First-principles data

the surface reaction CH₂NCH* → CH₂NC* + H* over η2-CuAl(001) (Al/Cu termination, b < c < a setting) was studied in harmonic transition-state theory on r2SCAN+rVV10//rev-vdW-DF2 (remark: the same calculation in rev-vdW-DF2 missed its lab check on barriers), where its log10(k_1/s⁻¹), forward step, T = 200 °C equals -1.5, its log10(k_1/s⁻¹), forward step, T = 300 °C equals 1.2, its log10(k_1/s⁻¹), forward step, T = 400 °C equals 3.1 and its log10 of the reverse rate constant in s⁻¹ at 300 °C, per site at unit coverages equals 6.8.
the reaction Ru(hfac)2(CO)2* → Ru(CF3C(O)CC(CF3)O)(hfac)(CO)2* + H* on Ru(0001) precovered with 13.2 Al per nm² (1.59 nm² cell, hfac: hexafluoroacetylacetonate) was studied in harmonic transition-state theory on r2SCAN+rVV10//rev-vdW-DF2 (remark: the same calculation in rev-vdW-DF2 missed its lab check on clean surfaces' barriers; the surface itself rearranges; an adsorbed state may be short-lived; the barrier may be too high, as the path starts above the reactants' lowest state; the layer rearranges into a higher form than its reference, and a lower one may exist; the search may have missed a lower arrangement of the layer; may be too fast, as any rise to the separated fragments isn't counted), where its log10(k_1/s⁻¹), forward step, T = 200 °C equals -2.2, its log10(k_1/s⁻¹), forward step, T = 300 °C equals 0.5 and its log10(k_1/s⁻¹), forward step, T = 400 °C equals 2.3.
Within harmonic transition-state theory on RPBE//rev-vdW-DF2, Al(C₂H₅)₂Cl* → Al(C₂H₅)Cl* + C₂H₅* on Al/Ru-terminated RuAl(110) is found to have a log10(k_1/s⁻¹), forward step, T = 200 °C of 12.0, a log10(k_1/s⁻¹), forward step, T = 300 °C of 12.2, a log10(k_1/s⁻¹), forward step, T = 400 °C of 12.4, a log10 of the reverse rate constant in s⁻¹ at 300 °C, per site at unit coverages of 10.3 and a base-10 logarithm of the reactive sticking coefficient at 300 °C of -0.5.
AlH₃F(ads) → AlH₃(ads) + F(ads) on Al-terminated D023-ZrAl₃(110) was studied in harmonic transition-state theory on rev-vdW-DF2 (remark: this method missed its lab check on barriers), where its log10(k_1/s⁻¹), forward step, T = 200 °C equals 11.0, its log10(k_1/s⁻¹), forward step, T = 300 °C equals 11.4, its log10(k_1/s⁻¹), forward step, T = 400 °C equals 11.6 and its log10 of the reverse rate constant in s⁻¹ at 300 °C, per site at unit coverages equals 9.3.